Computed values

Q: What does r2SCAN give for rhombohedral ScYN<sub>2</sub> in No. 166 (at the lattice parameters of ScInN<sub>2</sub>)?
A: The mean nearest-neighbour distance is 2.283 Å and the ⟨d<sub>NN</sub>⟩ (Y site, 6-fold coordination) is 2.342 Å.